InGaZnO4 (amorphous), O atom (bonded to 1 Ga and 2 Zn; 2.71 Å from the defect) at interstitial H (charge -1; as H on metal; nearest metals Zn at 1.7 Å, In at 1.9 Å, Zn at 2.7 Å, In at 2.9 Å and Ga at 3.3 Å); LAK on r2SCAN geometries (remark: such values missed their lab check; a learned potential made the glass; usually not the lowest form at this charge; includes a lasting rearrangement of the glass; the sign means little, as η is near 1); C_Q(¹⁷O): -3.81 MHz